initially unpassivated rhodium (111) surface with sulfur adsorbed to an areal density of 8.0 atoms/nm², 0.75 nm² slab cell / r2SCAN+rVV10 (remark: r2SCAN+rVV10's magnetism here may be an artefact) / number of back bonds broken in the simulation cell: 0
initially bare (100) surface of ZrN after N→O exchange of 2.4 per nm², 0.84 nm² slab cell / r2SCAN+rVV10 / number of back bonds broken in the simulation cell: 0
initially unpassivated niobium (110) surface with iodine adsorbed to an areal density of 9.8 atoms/nm², 0.92 nm² slab cell / r2SCAN+rVV10 (remark: a rebuilt layer, which a real surface needn't reach) / number of back bonds broken in the simulation cell: 5
H-terminated 4H-SiC(000-1) (one H per top C) with 9.2 H per nm² replaced by Br, 0.98 nm² slab cell / r2SCAN+rVV10 (remark: a rebuilt layer, which a real surface needn't reach; on the hexagonally stacked one of this polytype's two terraces) / number of back bonds broken in the simulation cell: 27